First-principles data

* the reaction MoF6* → MoF5* + F* on Mo(110) precovered with 23.2 B per nm², 1.12 nm² cell: rev-vdW-DF2 (remark: this method missed its lab check on clean surfaces' barriers; a ligand has nearly left the adsorbed molecule; only an estimate, as no saddle converged) activation energy of the reverse reaction from the separately adsorbed products 1.89 eV